Simulation summary

formula, space group, system, method, theoretical band gap Eg [eV]
Ti4RhPd, "P4/mmm, tetragonal", -, r2SCAN+D3(BJ)-ATM, 0.00
TiNiAl2, -, "(001) film, about 12 Å thick (on the ordered crystal's own axes), with Ge for the outermost Al", GGA-PBEsol, 0.00